DFT results

| Crystal | Space group | Case | Functional | Result |
|---|---|---|---|---|
| Ti2STe3 | Pm | - | r2SCAN+rVV10 | density of states N(E) averaged over approximately EF ± 0.2 eV 0.340 states/eV per atom |
| Pt₄MgGa₅ | Cm | -1% uniaxial strain parallel to [001] | MS-B86bl | density of states N(E) averaged over approximately EF ± 0.2 eV 0.252 states/eV per atom |
| Cu₆Ga | R3̄m | same cell size and shape as Cu₆Pb | DFT-PBEsol | density of states N(E) averaged over approximately EF ± 0.2 eV 0.339 states/eV per atom; C11 152.7 GPa; C12 66.03 GPa; C13 36.91 GPa; C33 26.93 GPa; C44 23.26 GPa |
| Ru2NiAl4 | R-3m | - | vdW-DF3-opt1 | density of states N(E) averaged over approximately EF ± 0.2 eV 0.459 states/eV per atom |
| TaZrCoSi₂ | C2/m | same cell size and shape as HfZrCoSi₂ | DFT-r2SCAN | density of states N(E) averaged over approximately EF ± 0.2 eV 0.468 states/eV per atom |
| CaBi2S4 | I422 | on the lattice of CaIn2S4 | PBEsol+D3(BJ) | density of states N(E) averaged over approximately EF ± 0.2 eV 0.082 states/eV per atom |
| Y₂CoPt | P4/mmm | - | DFT-HSE06 | density of states N(E) averaged over approximately EF ± 0.2 eV 0.398 states/eV per atom; spin polarization near the Fermi level 28.74 %; Hill shear modulus 45.80 GPa; Young's modulus (Voigt–Reuss–Hill average) 117.4 GPa; C11 152.9 GPa; C12 66.38 GPa |
| Pt₂Zn₄InSi | P6̄m2 | same cell size and shape as Pt₂Zn₄AlSi | DFT-PBEsol | density of states N(E) averaged over approximately EF ± 0.2 eV 0.169 states/eV per atom |
| MnIr2Al3 | P4/mmm | - | rMS-RPBEl | density of states N(E) averaged over approximately EF ± 0.2 eV 0.335 states/eV per atom; spin polarization near the Fermi level -68.70 %; highest spin moment of any atom 1.677 Bohr magnetons |
| CaPt2As | I-42d | - | DFT-HSE06 | density of states N(E) averaged over approximately EF ± 0.2 eV 0.238 states/eV per atom |
| Ti₃S₂Se₂Te₂ | P3m1 | - | rev-vdW-DF2 | density of states N(E) averaged over approximately EF ± 0.2 eV 0.420 states/eV per atom |
| La2AsBi | P4/mmm | on the lattice of Y2AsBi | DFT-r2SCAN | density of states N(E) averaged over approximately EF ± 0.2 eV 0.087 states/eV per atom; Hill shear modulus 45.77 GPa; Young's modulus (Voigt–Reuss–Hill average) 120.7 GPa; C11 171.0 GPa; C12 129.3 GPa; C13 30.74 GPa |
| Mn₃Co₄ | I4mm | - | MS1 | density of states N(E) averaged over approximately EF ± 0.2 eV 0.607 states/eV per atom; spin polarization near the Fermi level -11.41 %; highest spin moment of any atom 3.776 Bohr magnetons |
| Pd₂Pt₂Al | I4/mmm | +3% uniaxial strain parallel to [100] | DFT-r2SCAN | density of states N(E) averaged over approximately EF ± 0.2 eV 0.942 states/eV per atom; uniaxial stress (tension positive) 2.936 GPa |
| EuPt | P6₃/mmc | - | DFT-PBEsol | density of states N(E) averaged over approximately EF ± 0.2 eV 4.144 states/eV per atom; Fermi velocity averaged over the Fermi surface 0.592 10⁵ m/s; spin polarization near the Fermi level 90.92 %; Hill shear modulus 29.41 GPa; Young's modulus (Voigt–Reuss–Hill average) 78.66 GPa; C11 104.7 GPa |
| ZnNi₅ | P6̄2m | same cell size and shape as MgNi₅ | MS-PBEl | density of states N(E) averaged over approximately EF ± 0.2 eV 1.051 states/eV per atom; spin polarization near the Fermi level -61.39 %; highest spin moment of any atom 0.620 Bohr magnetons |